Simulation summary

compound; space group; case; functional; result
Sr2Ag3AuAl4; P-4m2; 197Au Mössbauer spectrum; r²SCAN; "electric quadrupole splitting at the gold nucleus 0.31 mm/s; EFG tensor eigenvalue Vzz for Au 2.89 ×10²¹ V/m²; EFG asymmetry parameter η at the Au site 0.00"
AuNb₂N; Cmcm, #63; 197Au Mössbauer spectrum; r²SCAN; "electric quadrupole splitting at the gold nucleus 2.60 mm/s; EFG tensor eigenvalue Vzz for Au 24.1 ×10²¹ V/m²; EFG asymmetry parameter η at the Au site 0.34"
AgAu; I41/amd; 197Au Mössbauer spectrum; r²SCAN; "electric quadrupole splitting at the gold nucleus -0.23 mm/s; EFG tensor eigenvalue Vzz for Au -2.19 ×10²¹ V/m²; EFG asymmetry parameter η at the Au site 0.00"
TiIrAuZn; P4mm; 193Ir Mössbauer spectrum; r²SCAN; "electric quadrupole splitting at the iridium nucleus 0.25 mm/s; EFG tensor eigenvalue Vzz for Ir 1.63 ×10²¹ V/m²; EFG asymmetry parameter η at the Ir site 0.00"
Ir₂RuCo; I4/mmm, #139; 193Ir Mössbauer spectrum; r²SCAN; "electric quadrupole splitting at the iridium nucleus 0.52 mm/s; EFG tensor eigenvalue Vzz for Ir 3.39 ×10²¹ V/m²; EFG asymmetry parameter η at the Ir site 0.00"
Au2SbF8; C2/m; 197Au Mössbauer spectrum; r²SCAN+rVV10; "electric quadrupole splitting at the gold nucleus -2.07 mm/s; EFG tensor eigenvalue Vzz for Au -17.7 ×10²¹ V/m²; EFG asymmetry parameter η at the Au site 0.79"
IrAg₂Sr₂O₆; C2/m, #12; 193Ir Mössbauer spectrum; r²SCAN; "electric quadrupole splitting at the iridium nucleus -4.57 mm/s; EFG tensor eigenvalue Vzz for Ir -29.5 ×10²¹ V/m²; EFG asymmetry parameter η at the Ir site 0.19"
TiTa2Ir; P42/mmc; 193Ir Mössbauer spectrum; r²SCAN; "electric quadrupole splitting at the iridium nucleus -1.27 mm/s; EFG tensor eigenvalue Vzz for Ir -7.51 ×10²¹ V/m²; EFG asymmetry parameter η at the Ir site 0.79"